DFT results

| crystal | space group | method | result | measured |
|---|---|---|---|---|
| NbCrSc₂N₄ | P6₃/mmc | r²SCAN | volume 10 Å³/atom | - |
| pyrite-type platinum diantimonide | Pa-3 | HSE06 | calculated band gap 0.1 eV | band gap 0.1 eV |
| Al₅C₃N | R-3m | r²SCAN | net magnetic moment 0.0 μB/atom | - |
| Pt₄Hf₃Sb₄ | I-42m | r²SCAN | net magnetic moment 0.0 μB/atom | - |